Calculated properties

compound; space group; system; theory; remark; result
triclinic Ba2Se3S; P1; electrons as charge carriers; r2SCAN+SOC; The undoped crystal's own electrons and holes change the coefficient by 10 μV/K or more up to 10¹⁸ per cm³ at 900 K, and the second set's often at heavier doping and lower temperature too. Those values hang on the gap, and on giving electrons and holes the same relaxation time. r2SCAN usually makes a gap too narrow. HSE06 gives these bands a gap of 1.67 eV; "thermopower at 600 K for a doping level of 1e+18 cm⁻³ -663 uV/K; thermopower at 600 K for a doping level of 1e+19 cm⁻³ -464 uV/K; thermopower at 600 K for a doping level of 1e+20 cm⁻³ -266 uV/K; thermopower at 600 K for a doping level of 1e+21 cm⁻³ -75 uV/K"
anti-K2NiF4-type Bi2Ca4O; -; p-type carriers; r2SCAN+SOC; The undoped crystal's own electrons and holes change the coefficient by 10 μV/K or more up to 10¹⁸ per cm³ at 900 K, and the second set's often at heavier doping and lower temperature too. Those values hang on the gap, and on giving electrons and holes the same relaxation time. r2SCAN usually makes a gap too narrow. HSE06 gives these bands a gap of 0.87 eV; "thermopower at 600 K for a doping level of 1e+18 cm⁻³ 476 uV/K; thermopower at 600 K for a doping level of 1e+19 cm⁻³ 284 uV/K; thermopower at 600 K for a doping level of 1e+20 cm⁻³ 119 uV/K"